Computed values

Formula	System	Method	Remark	Energy change on moving La from the middle of the film to the given site (negative if favorable) [eV per La]
a free-standing (101) film of 6 cation layers cut from tetragonal (P42/nmc) Hf0.5Zr0.5O2	indexed on a 3.6 × 3.6 × 5.2 Å cell, Hf and Zr in alternate planes, with 2 H2O taken up on each face, doped with 1 La for Hf and 1 interstitial H per 45 Å² cell, dopants in the outermost cation layer at the face with the higher vacuum level before doping	LDA on r2SCAN+rVV10 geometries	the same calculation in r2SCAN+rVV10 missed its lab check	-2.045